Computed values

[r2SCAN+rVV10] AgCdBeAlS4 (space group No. 7): density = 4.00 g/cm^3, formation energy with respect to competing phases = 17 meV per atom, cohesive energy of the solid = 3.99 eV atom⁻¹
[r2SCAN meta-GGA] Ni5Zn8 (space group No. 217): density = 8.53 g/cm^3, formation energy with respect to competing phases = 43 meV per atom, cohesive energy of the solid = 2.88 eV atom⁻¹, Fermi-level density of states = 0.50 per eV per atom
[r2SCAN+rVV10] MgAl2SiP4 (space group Pmn21): density = 2.32 g/cm^3, formation energy with respect to competing phases = 7 meV per atom, cohesive energy of the solid = 4.17 eV atom⁻¹
[r2SCAN meta-GGA] Zr4N (space group No. 64): density = 6.44 g/cm^3, formation energy with respect to competing phases = -2 meV per atom, cohesive energy of the solid = 6.34 eV atom⁻¹, Fermi-level density of states = 0.55 per eV per atom
[DFT (PBEsol)] RuSiAsP (space group No. 62): density = 6.11 g/cm^3, formation energy with respect to competing phases = 64 meV per atom
[HSE06+D3] Dy2Mg2NiCuBi4 (space group No. 160): density = 9.47 g/cm^3, formation energy with respect to competing phases = 19 meV per atom
[r2SCAN meta-GGA] Ba9V4Sb2O24 (space group P-3m1): density = 5.36 g/cm^3, formation energy with respect to competing phases = 25 meV per atom, cohesive energy of the solid = 5.70 eV atom⁻¹
[r2SCAN meta-GGA] TiW4 (space group No. 87): density = 16.43 g/cm^3, formation energy with respect to competing phases = 21 meV per atom, cohesive energy of the solid = 7.38 eV atom⁻¹, Fermi-level density of states = 0.55 per eV per atom
[revTPSS] orthorhombic PtSi (space group Pnma): density = 12.52 g/cm^3, Fermi-level density of states = 0.23 per eV per atom [experiment: density 12.4 g/cm³ (orthorhombic, 298 K)]
[r2SCAN meta-GGA] HgZn3Si4As8 (space group No. 17): density = 5.21 g/cm^3, formation energy with respect to competing phases = 18 meV per atom, cohesive energy of the solid = 3.12 eV atom⁻¹
[r2SCAN meta-GGA] MgPd2Sb (space group I4/mmm): density = 8.71 g/cm^3, formation energy with respect to competing phases = 53 meV per atom, cohesive energy of the solid = 3.68 eV atom⁻¹, Fermi-level density of states = 0.30 per eV per atom
[r2SCAN meta-GGA] Zr12Sn2RuO28(PO4) (space group I-42m): density = 6.10 g/cm^3, formation energy with respect to competing phases = 98 meV per atom, cohesive energy of the solid = 6.84 eV atom⁻¹